Simulation summary

- Ti<sub>2</sub>Co<sub>3</sub>Ni [R-3m], Sc atom occupying a Ti lattice site (Sc<sub>Ti</sub>), 1 in 8: DFT-PBEsol ΔE<sub>sub</sub> -0.09 eV
- Nb<sub>4</sub>Ir<sub>5</sub>Zn [P4/mmm], (101) surface plane, 8.5 Å film: DFT-HSE06 WF 4.13 eV
- SrHfP<sub>2</sub> [R3m], (11-20) surface plane, 5.7 Å film: DFT-HSE06 calculated minimum direct energy gap 0.640 eV
- CuZn<sub>2</sub>P<sub>2</sub>O<sub>8</sub> [P-1], (001) surface plane, 6.1 Å film: BEEF-vdW largest on-site spin moment 0.599 μ_B
- Cu<sub>3</sub>In [P6<sub>3</sub>/mmc]: DFT-r2SCAN reflectance at 589 nm 77.92 %, index of refraction n for 589 nm light 0.623, imaginary part of the refractive index at 589 nm 2.942, index of refraction n for 193 nm light 1.119, imaginary part of the refractive index at 193 nm 1.797
- Sc2Zr3Zn2 [R3m], (11-20) surface, 11.9 Å film: SevenNet-l3i5 (machine-learned potential) surface energy 0.86 J m⁻²
- Ba<sub>2</sub>SrS<sub>3</sub> [P-3m1]: DFT-PBEsol elastic stiffness constant C<sub>13</sub> 35.02 GPa, elastic stiffness constant C<sub>33</sub> 76.80 GPa, elastic stiffness constant C<sub>44</sub> 37.28 GPa, polycrystalline Poisson's ratio ν (Hill average) 0.257, polycrystalline longitudinal sound velocity 4.502 km/s, polycrystalline transverse sound velocity 2.576 km/s
- NiSe [P6<sub>3</sub>/m], (0001) surface plane, 7.5 Å film: DFT-PBEsol surface energy 0.36 J m⁻²
- Cu<sub>2</sub>InGaSe<sub>2</sub>Te<sub>2</sub> [C2], (100) surface plane, 8.8 Å film: PBEsol+D3 electron affinity 3.71 eV
- MgZn<sub>3</sub>Te<sub>4</sub> [P3m1], (11-20) surface plane, 8.7 Å film: r2SCAN+rVV10 E<sub>vac</sub> − E<sub>VBM</sub> 5.77 eV
- La<sub>4</sub>NiPd<sub>3</sub>Zn<sub>2</sub> [Cm]: DFT-PBEsol polycrystalline longitudinal sound velocity 3.720 km/s, polycrystalline transverse sound velocity 1.665 km/s, Debye temperature from elastic wave velocities 201.2 K
- YRh<sub>2</sub>Zn<sub>2</sub> [P4/mbm], (100) surface plane, 10.8 Å film: PET-MAD-S 1.6 (machine-learned potential) surface energy 1.84 J m⁻²
- CaCrF5 [C2/m]: DFT-HSE06 calculated widest gap in the density of states around E<sub>F</sub> 5.281 eV, calculated E<sub>gap</sub> (HOMO-LUMO) 5.281 eV, largest on-site spin moment 2.852 μ_B
- Ru<sub>2</sub>Al<sub>3</sub> [I4/mmm], Cu atom occupying a Ru lattice site (Cu<sub>Ru</sub>), 1 in 10: mBEEF near-Fermi-level density of states (DOS, window half-width ≈ 0.4 eV) 0.254 states/eV per atom
- MoPd<sub>6</sub>Zn [P4/mmm]: BEEF-vdW calculated bandgap energy 0.00 eV
- Zr<sub>10</sub>MoW [P-1]: PET-OMat-S (machine-learned potential) incompressibility 85 GPa
- FeRh2Al8 [Immm]: DFT-PBEsol (remark: not the ground state) net magnetization 0.09 μB/atom
- Al<sub>2</sub>BiSbO<sub>8</sub> [Cmmm]: DFT-r2SCAN cell length a 6.376 Å, unit-cell edge length b 6.483 Å, unit-cell edge length c 6.193 Å
- MnBiSe2I [C2/m], Si substituting for Bi, 25% Si: TASK (remark: not the ground state) largest on-site spin moment 4.509 μ_B
- K2NiF4-type Ca<sub>2</sub>SiO<sub>4</sub>, (100) surface plane, 7.1 Å film: rigid-ion Morse (force field) surface energy 1.43 J m⁻²
- BaHOBr [Pnma], (010) surface plane, 6.5 Å film: DFT-r2SCAN surface energy 0.39 J m⁻²
- Au<sub>5</sub>In [P2/m], (110) surface plane, 11.4 Å film: vdW-DF3-opt1 (remark: doubtful: the cells may differ in a second way, such as a distortion that only some of them made, so their differences needn't come from the stated change) near-Fermi-level density of states (DOS, window half-width ≈ 0.2 eV) 0.273 states/eV per atom
- Sc<sub>4</sub>S<sub>5</sub>Se [C2/m], (010) surface plane, 5.5 Å film: rev-vdW-DF2 electron affinity 4.75 eV
- Ag<sub>6</sub>Sn<sub>5</sub> [C2/c], neutral native Ag interstitial (Ag<sub>i</sub>), 44-atom cell, Sn-rich: DFT-PBEsol formation energy 0.00 eV